Computed values

Nb2Se [C2/m, no. 12] | r2SCAN meta-GGA | net transport spin polarization along the majority-spin direction: 0.00 % | minimum plasma frequency over all directions: 2.13 eV | highest Drude plasma frequency along any direction: 2.74 eV | ρ_0λ: 26.2 10⁻¹⁶ Ω m² | ρλ along the best axis: 21.9 10⁻¹⁶ Ω m² | resistivity scaling figure of merit ρ_0 × λ (worst axis): 31.2 10⁻¹⁶ Ω m²
BaNb4O6 [P4/mmm, no. 123] | r2SCAN meta-GGA | net transport spin polarization along the majority-spin direction: 0.00 % | minimum plasma frequency over all directions: 2.89 eV | highest Drude plasma frequency along any direction: 3.37 eV | ρ_0λ: 24.6 10⁻¹⁶ Ω m² | ρλ along the best axis: 23.8 10⁻¹⁶ Ω m² | resistivity scaling figure of merit ρ_0 × λ (worst axis): 26.3 10⁻¹⁶ Ω m²
HfZr2O [C2/c, no. 15] | r2SCAN meta-GGA | net transport spin polarization along the majority-spin direction: 0.00 % | minimum plasma frequency over all directions: 1.60 eV | highest Drude plasma frequency along any direction: 2.65 eV | ρ_0λ: 39.0 10⁻¹⁶ Ω m² | ρλ along the best axis: 23.5 10⁻¹⁶ Ω m² | resistivity scaling figure of merit ρ_0 × λ (worst axis): 59.4 10⁻¹⁶ Ω m²
SrPtGe2 [Immm] | r2SCAN meta-GGA | net transport spin polarization along the majority-spin direction: 0.00 % | minimum plasma frequency over all directions: 2.29 eV | highest Drude plasma frequency along any direction: 4.45 eV | ρ_0λ: 24.4 10⁻¹⁶ Ω m² | ρλ along the best axis: 15.6 10⁻¹⁶ Ω m² | resistivity scaling figure of merit ρ_0 × λ (worst axis): 42.9 10⁻¹⁶ Ω m²
Sc2NiS [Cmcm, no. 63] | r2SCAN meta-GGA | net transport spin polarization along the majority-spin direction: 0.00 % | minimum plasma frequency over all directions: 1.54 eV | highest Drude plasma frequency along any direction: 4.01 eV | ρ_0λ: 15.4 10⁻¹⁶ Ω m² | ρλ along the best axis: 11.2 10⁻¹⁶ Ω m² | resistivity scaling figure of merit ρ_0 × λ (worst axis): 54.7 10⁻¹⁶ Ω m²
epsilon-NiIn | r2SCAN meta-GGA | net transport spin polarization along the majority-spin direction: 0.00 % | minimum plasma frequency over all directions: 2.96 eV | highest Drude plasma frequency along any direction: 7.88 eV | ρ_0λ: 13.3 10⁻¹⁶ Ω m² | ρλ along the best axis: 6.1 10⁻¹⁶ Ω m² | resistivity scaling figure of merit ρ_0 × λ (worst axis): 33.0 10⁻¹⁶ Ω m²
Mg6GaGe2 [P-62m] | r²SCAN+rVV10 | net transport spin polarization along the majority-spin direction: 0.00 % | root-mean-square Fermi speed ⟨v_F²⟩^(1/2): 8.14 10⁵ m/s | minimum plasma frequency over all directions: 2.81 eV | ρ_0λ: 23.3 10⁻¹⁶ Ω m² | ρλ along the best axis: 12.1 10⁻¹⁶ Ω m² | resistivity scaling figure of merit ρ_0 × λ (worst axis): 43.5 10⁻¹⁶ Ω m²
V5Ga2C3 [R-3m, no. 166] | r2SCAN meta-GGA | net transport spin polarization along the majority-spin direction: 0.00 % | minimum plasma frequency over all directions: 1.40 eV | highest Drude plasma frequency along any direction: 4.17 eV | ρ_0λ: 14.7 10⁻¹⁶ Ω m² | ρλ along the best axis: 10.6 10⁻¹⁶ Ω m² | resistivity scaling figure of merit ρ_0 × λ (worst axis): 66.6 10⁻¹⁶ Ω m²
HfTeS [P3m1, no. 156] | r²SCAN+rVV10 | net transport spin polarization along the majority-spin direction: 0.00 % | root-mean-square Fermi speed ⟨v_F²⟩^(1/2): 2.17 10⁵ m/s | minimum plasma frequency over all directions: 0.11 eV | ρλ along the best axis: 921.5 10⁻¹⁶ Ω m² | plasma frequency ω_p along a: 0.37 eV | plasma energy along the b direction: 0.37 eV
Sc4HfN5 [R-3m] | r2SCAN meta-GGA | net transport spin polarization along the majority-spin direction: 0.00 % | minimum plasma frequency over all directions: 3.43 eV | highest Drude plasma frequency along any direction: 4.51 eV | ρ_0λ: 21.5 10⁻¹⁶ Ω m² | ρλ along the best axis: 18.2 10⁻¹⁶ Ω m² | resistivity scaling figure of merit ρ_0 × λ (worst axis): 34.0 10⁻¹⁶ Ω m²
tetragonal Pt2Si | r2SCAN meta-GGA | net transport spin polarization along the majority-spin direction: 0.00 % | minimum plasma frequency over all directions: 6.21 eV | highest Drude plasma frequency along any direction: 9.22 eV | ρ_0λ: 10.9 10⁻¹⁶ Ω m² | ρλ along the best axis: 6.4 10⁻¹⁶ Ω m² | resistivity scaling figure of merit ρ_0 × λ (worst axis): 16.9 10⁻¹⁶ Ω m²
Ca2InGe2 [P4/mbm, no. 127] | r2SCAN meta-GGA | net transport spin polarization along the majority-spin direction: 0.00 % | minimum plasma frequency over all directions: 3.09 eV | highest Drude plasma frequency along any direction: 4.06 eV | ρ_0λ: 22.1 10⁻¹⁶ Ω m² | ρλ along the best axis: 21.1 10⁻¹⁶ Ω m² | resistivity scaling figure of merit ρ_0 × λ (worst axis): 24.5 10⁻¹⁶ Ω m²
SrCuGe [P-6m2, no. 187] | r2SCAN meta-GGA | net transport spin polarization along the majority-spin direction: 0.00 % | minimum plasma frequency over all directions: 2.18 eV | highest Drude plasma frequency along any direction: 5.58 eV | ρ_0λ: 14.7 10⁻¹⁶ Ω m² | ρλ along the best axis: 11.3 10⁻¹⁶ Ω m² | resistivity scaling figure of merit ρ_0 × λ (worst axis): 38.1 10⁻¹⁶ Ω m²
ordered Zr0.25Ti0.75Al [P4/mmm, no. 123] | r2SCAN meta-GGA | net transport spin polarization along the majority-spin direction: 0.00 % | minimum plasma frequency over all directions: 3.29 eV | highest Drude plasma frequency along any direction: 4.32 eV | ρ_0λ: 12.2 10⁻¹⁶ Ω m² | ρλ along the best axis: 10.6 10⁻¹⁶ Ω m² | resistivity scaling figure of merit ρ_0 × λ (worst axis): 17.3 10⁻¹⁶ Ω m²
YTa2N4 [Cmcm] | r2SCAN meta-GGA | net transport spin polarization along the majority-spin direction: 0.00 % | minimum plasma frequency over all directions: 1.40 eV | highest Drude plasma frequency along any direction: 4.41 eV | ρ_0λ: 34.2 10⁻¹⁶ Ω m² | ρλ along the best axis: 16.4 10⁻¹⁶ Ω m² | resistivity scaling figure of merit ρ_0 × λ (worst axis): 97.3 10⁻¹⁶ Ω m²
NiIr3Si2 [P-4m2, no. 115] | r2SCAN meta-GGA | net transport spin polarization along the majority-spin direction: 0.00 % | minimum plasma frequency over all directions: 6.41 eV | highest Drude plasma frequency along any direction: 7.09 eV | ρ_0λ: 8.0 10⁻¹⁶ Ω m² | ρλ along the best axis: 7.5 10⁻¹⁶ Ω m² | resistivity scaling figure of merit ρ_0 × λ (worst axis): 9.3 10⁻¹⁶ Ω m²
C14 WBe2 | r2SCAN meta-GGA | net transport spin polarization along the majority-spin direction: 0.00 % | minimum plasma frequency over all directions: 3.03 eV | highest Drude plasma frequency along any direction: 3.91 eV | ρ_0λ: 17.9 10⁻¹⁶ Ω m² | ρλ along the best axis: 13.2 10⁻¹⁶ Ω m² | resistivity scaling figure of merit ρ_0 × λ (worst axis): 21.8 10⁻¹⁶ Ω m²
Zr4NbC5 [I4/mmm, no. 139] | r2SCAN meta-GGA | net transport spin polarization along the majority-spin direction: 0.00 % | minimum plasma frequency over all directions: 4.17 eV | highest Drude plasma frequency along any direction: 4.50 eV | ρ_0λ: 18.0 10⁻¹⁶ Ω m² | ρλ along the best axis: 16.8 10⁻¹⁶ Ω m² | resistivity scaling figure of merit ρ_0 × λ (worst axis): 18.7 10⁻¹⁶ Ω m²
SrNi3Ge2 [P6_3/mmc, no. 194] | r2SCAN meta-GGA | net transport spin polarization along the majority-spin direction: 0.00 % | minimum plasma frequency over all directions: 1.16 eV | highest Drude plasma frequency along any direction: 5.89 eV | ρ_0λ: 13.2 10⁻¹⁶ Ω m² | ρλ along the best axis: 9.1 10⁻¹⁶ Ω m² | resistivity scaling figure of merit ρ_0 × λ (worst axis): 132.2 10⁻¹⁶ Ω m²
CaAg2Ga [Pnma, no. 62] | r2SCAN meta-GGA | net transport spin polarization along the majority-spin direction: 0.00 % | minimum plasma frequency over all directions: 2.09 eV | highest Drude plasma frequency along any direction: 3.54 eV | ρ_0λ: 29.6 10⁻¹⁶ Ω m² | ρλ along the best axis: 20.4 10⁻¹⁶ Ω m² | resistivity scaling figure of merit ρ_0 × λ (worst axis): 50.3 10⁻¹⁶ Ω m²
Rh2TiSn [I4/mmm] | r2SCAN meta-GGA | net transport spin polarization along the majority-spin direction: 0.00 % | minimum plasma frequency over all directions: 1.80 eV | highest Drude plasma frequency along any direction: 3.82 eV | ρ_0λ: 29.0 10⁻¹⁶ Ω m² | ρλ along the best axis: 16.9 10⁻¹⁶ Ω m² | resistivity scaling figure of merit ρ_0 × λ (worst axis): 45.5 10⁻¹⁶ Ω m²
Li3Cu4Al2 [P-3m1] | r2SCAN meta-GGA | net transport spin polarization along the majority-spin direction: 0.00 % | minimum plasma frequency over all directions: 6.45 eV | highest Drude plasma frequency along any direction: 8.01 eV | ρ_0λ: 8.8 10⁻¹⁶ Ω m² | ρλ along the best axis: 7.9 10⁻¹⁶ Ω m² | resistivity scaling figure of merit ρ_0 × λ (worst axis): 11.7 10⁻¹⁶ Ω m²
YCoSi2 [Cmcm, no. 63] | r2SCAN meta-GGA | net transport spin polarization along the majority-spin direction: 0.00 % | minimum plasma frequency over all directions: 2.76 eV | highest Drude plasma frequency along any direction: 5.73 eV | ρ_0λ: 12.8 10⁻¹⁶ Ω m² | ρλ along the best axis: 8.7 10⁻¹⁶ Ω m² | resistivity scaling figure of merit ρ_0 × λ (worst axis): 32.8 10⁻¹⁶ Ω m²
LaAg8Al4 [I4/mmm, no. 139] | r2SCAN meta-GGA | net transport spin polarization along the majority-spin direction: 0.00 % | minimum plasma frequency over all directions: 4.38 eV | highest Drude plasma frequency along any direction: 4.80 eV | ρ_0λ: 16.2 10⁻¹⁶ Ω m² | ρλ along the best axis: 14.2 10⁻¹⁶ Ω m² | resistivity scaling figure of merit ρ_0 × λ (worst axis): 17.3 10⁻¹⁶ Ω m²
V3Re [Fm-3m, no. 225] | r2SCAN meta-GGA | net transport spin polarization along the majority-spin direction: -2 % | minimum plasma frequency over all directions: 7.11 eV | highest Drude plasma frequency along any direction: 7.11 eV | ρ_0λ: 5.7 10⁻¹⁶ Ω m² | ρλ along the best axis: 5.7 10⁻¹⁶ Ω m² | resistivity scaling figure of merit ρ_0 × λ (worst axis): 5.7 10⁻¹⁶ Ω m²
C49 TiSi2 | r2SCAN meta-GGA | net transport spin polarization along the majority-spin direction: 0.00 % | minimum plasma frequency over all directions: 2.30 eV | highest Drude plasma frequency along any direction: 3.77 eV | ρ_0λ: 23.0 10⁻¹⁶ Ω m² | ρλ along the best axis: 18.2 10⁻¹⁶ Ω m² | resistivity scaling figure of merit ρ_0 × λ (worst axis): 41.5 10⁻¹⁶ Ω m²
Sc5Bi4Te [I4/m, no. 87] | r²SCAN+rVV10 | net transport spin polarization along the majority-spin direction: 0.00 % | root-mean-square Fermi speed ⟨v_F²⟩^(1/2): 5.67 10⁵ m/s | minimum plasma frequency over all directions: 3.00 eV | ρ_0λ: 31.1 10⁻¹⁶ Ω m² | ρλ along the best axis: 30.0 10⁻¹⁶ Ω m² | resistivity scaling figure of merit ρ_0 × λ (worst axis): 31.7 10⁻¹⁶ Ω m²
Sr2Au2Sn [Immm, no. 71] | r²SCAN+rVV10 | net transport spin polarization along the majority-spin direction: 0.00 % | root-mean-square Fermi speed ⟨v_F²⟩^(1/2): 7.45 10⁵ m/s | minimum plasma frequency over all directions: 1.87 eV | ρ_0λ: 29.7 10⁻¹⁶ Ω m² | ρλ along the best axis: 22.3 10⁻¹⁶ Ω m² | resistivity scaling figure of merit ρ_0 × λ (worst axis): 75.1 10⁻¹⁶ Ω m²
MgAg3Al [P21/c] | r2SCAN meta-GGA | net transport spin polarization along the majority-spin direction: 0.00 % | minimum plasma frequency over all directions: 5.33 eV | highest Drude plasma frequency along any direction: 6.32 eV | ρ_0λ: 13.4 10⁻¹⁶ Ω m² | ρλ along the best axis: 12.2 10⁻¹⁶ Ω m² | resistivity scaling figure of merit ρ_0 × λ (worst axis): 15.5 10⁻¹⁶ Ω m²
ZrMoAl [Amm2, no. 38] | r2SCAN meta-GGA | net transport spin polarization along the majority-spin direction: 0.00 % | minimum plasma frequency over all directions: 2.20 eV | highest Drude plasma frequency along any direction: 2.35 eV | ρ_0λ: 21.1 10⁻¹⁶ Ω m² | ρλ along the best axis: 20.3 10⁻¹⁶ Ω m² | resistivity scaling figure of merit ρ_0 × λ (worst axis): 21.7 10⁻¹⁶ Ω m²
BaHg2Bi [Pnma] | r2SCAN meta-GGA | net transport spin polarization along the majority-spin direction: 0.00 % | minimum plasma frequency over all directions: 2.13 eV | highest Drude plasma frequency along any direction: 3.53 eV | ρ_0λ: 34.8 10⁻¹⁶ Ω m² | ρλ along the best axis: 22.0 10⁻¹⁶ Ω m² | resistivity scaling figure of merit ρ_0 × λ (worst axis): 54.5 10⁻¹⁶ Ω m²
AcNi2Sn2 [Fddd, no. 70] | r2SCAN meta-GGA | net transport spin polarization along the majority-spin direction: 0.00 % | minimum plasma frequency over all directions: 3.02 eV | highest Drude plasma frequency along any direction: 3.53 eV | ρ_0λ: 17.4 10⁻¹⁶ Ω m² | ρλ along the best axis: 14.6 10⁻¹⁶ Ω m² | resistivity scaling figure of merit ρ_0 × λ (worst axis): 22.9 10⁻¹⁶ Ω m²